DFT results

According to AM05, Lu incorporated on the Sc sublattice in a sheet of scandium triiodide (on 1 of 8 sublattice sites) has an ionization potential of 6.10 eV. According to HSE06, BaCrS2 (100) (P4/nmm, no. 129) (11.4 Å thick film) has a net magnetization of 1.00 μB/atom. At the r²SCAN level, GaSi3Sn4Bi4 (Cm, no. 8) shows an average volume per atom of 26.7 Å³/atom. According to optPBE-vdW, Mn3Co2 (001) (C2/c, no. 15) (5.8 Å thick film) (remark: doubtful: it includes the strain energy of another functional's geometry) has a γ_surf of 3.14 J/m2. At the HISS level, a slab cut parallel to the (10-11) plane of RuRh (approximately 9 Å in thickness, {20-21}-oriented in the parent hexagonal frame, nickel in place of the outermost rhodium) shows a calculated Eg of 0.00 eV. At the PBEsol level, PdNiIn2Bi (11-20) (P3m1, no. 156) (4.5 Å thick film) shows a near-Fermi-level density of states (DOS, window half-width ≈ 0.2 eV) of 0.708 states/eV per atom. According to MACE-MPA-0 (machine-learned potential), a neutral Ga monovacancy (site 1 of 4) in Sc2TiGa9 (P4/mmm, no. 123) (24-atom host supercell, chemical potentials taken from the elemental phases) has a formation energy E_f of 0.54 eV. According to optPBE-vdW, Ba substituting for Cs (site 2 of 2) in Cs3H2F (Immm) (1 in 27) (remark: doubtful: it includes the strain energy of another functional's geometry) has a substitution energy of 0.26 eV.